Os₂ReS₄Cl₃ [I4/m, tetragonal] by DFT (PBE) → mass per unit volume 4.10 g/cc, energy above the convex hull of competing phases -28 meV per atom, atomisation energy per atom 4.66 eV per atom
Li₃SBr [R3c, rhombohedral] by DFT (r2SCAN) → magnetic moment per atom 0.00 Bohr magnetons per atom
GdPd6Bi [Fm-3m] by DFT (PBE) → mass per unit volume 11.76 g/cc, energy above the convex hull of competing phases 23 meV per atom, atomisation energy per atom 4.08 eV per atom, DOS at the Fermi level 0.36 per eV per atom
diarsenic triselenide (As₂Se₃) [P3̄m1, trigonal] by r2SCAN+rVV10 → magnetic moment per atom 0.00 Bohr magnetons per atom
EuGdCuTe₃ [Cmcm, orthorhombic] by DFT (PBE) → formation energy per atom -1.20 eV per atom
Li5BrF4 [I4/m] by r2SCAN0 → calculated E_g^dir 9.47 eV, mass per unit volume 2.89 g/cc, energy above the convex hull of competing phases 183 meV per atom
SrV₂Cl₆ [P3̄1m, trigonal] by r2SCAN+U → formation energy per atom -2.00 eV per atom
skutterudite cobalt triarsenide by DFT (PBE) → mass per unit volume 6.68 g/cc, energy above the convex hull of competing phases -62 meV per atom, atomisation energy per atom 3.78 eV per atom, DOS at the Fermi level 0.00 per eV per atom; vs measured: density 6.73 g/cm³ (skutterudite)
TlRa₂SbO₆ [Fm3̄m, cubic] by DFT (r2SCAN) → formation energy per atom -2.04 eV per atom
MgNiB [P6₂22, hexagonal] by DFT (r2SCAN) → mean atomic volume 11.2 A^3/atom
K₂CaHfTe₄ [P2/m, monoclinic] by DFT (PBE) → mass per unit volume 4.79 g/cc, energy above the convex hull of competing phases 17 meV per atom, atomisation energy per atom 3.61 eV per atom
chromous sulfide (CrS) [P4₂/mmc, tetragonal] by DFT (PBE) → calculated E_g^dir 0.99 eV